First-principles data

We ran DFT-r2SCAN on NbVO2 in R-3m and found that its net magnetic moment μ is 0.09 μB per atom.

When Sr2FeInO5 in Pnma is calculated with r2SCAN+U, the net magnetic moment μ is 0.00 μB per atom.